Computed values

MgHfO2 [R3m] by HSE06 -> HSE06 hole complexity factor 6.9, minimum effective mass of holes over all directions at the HSE06 level 0.37 mₑ, assured hole Fermi surface complexity factor (HSE06) 6.9, assured DOS mass m_d* for holes from HSE06 2.01 mₑ
ScAsS [P3m1] by r2SCAN -> formation enthalpy -1.47 eV atom⁻¹
(311) FeBe₂Si surface [F4̄3m] by r2SCAN (remark: perhaps lowered by a distortion) -> surface energy σ 1.16 J/m^2
OsGe₂ [C2/m] by r2SCAN -> G-modulus 119 GPa, Young's modulus 293 GPa
(0001) Ti₂CBr₂ surface [P3̄m1] by r2SCAN+D4 -> surface energy σ 0.12 J/m^2
NaPbLaSn(P₂S₆)₂ [P1] by SCAN -> net magnetization 0.00 μB per atom
NbMnFe₂Co₄ [I4/mmm] by r2SCAN -> atomic volume 12.4 Å³/atom
LuSe₂S [Cmcm] by r2SCAN+rVV10 -> Drude plasma frequency for E ∥ b 0.34 eV, ω_p (E ∥ c) 8.93 eV, maximum plasma frequency over all directions 8.93 eV
Sc2Sn3TeO12 [Cmmm] by r2SCAN -> bulk elastic modulus 196 GPa
CaZnAlGe₂ [P3m1] by r2SCAN -> G-modulus 29 GPa, Young's modulus 74 GPa
NbVO₅ [Pnma] by r2SCAN+U -> high-frequency dielectric constant ε_∞ 4.63, lowest zone-center optical phonon frequency 49 cm⁻¹, max. Gamma-point phonon frequency (incl. LO/TO splitting) 1019 cm⁻¹, lowest IR-active phonon frequency 108 cm⁻¹, Δn(0) 2.05
Ti₂SeS₃ [P3̄m1] by r2SCAN+rVV10 -> density 3.75 g/cm3, energy relative to competing phases 4 meV atom⁻¹, cohesion energy 5.09 eV atom⁻¹, D(E_F) 0.05 per eV per atom